1. Re$_{4}$S$_{3}$Se$_{2}$Te$_{3}$ [Cm]: PBE+D3(BJ) DOS within ~0.4 eV of E$_{F}$ 0.321 states/eV per atom
2. CaZn$_{5}$ [P6/mmm]: r²SCAN (remark: doubtful) DOS within ~0.4 eV of E$_{F}$ 0.320 states/eV per atom
3. AlBAsSb [R3m], neutral Al-on-B antisite, 28-site supercell: rSCAN DOS within ~0.4 eV of E$_{F}$ 0.125 states/eV per atom
4. AlNi$_{5}$ [C2/m]: PBE (remark: doubtful) DOS within ~0.4 eV of E$_{F}$ 1.222 states/eV per atom, spin polarization P close to the Fermi level -19.76 %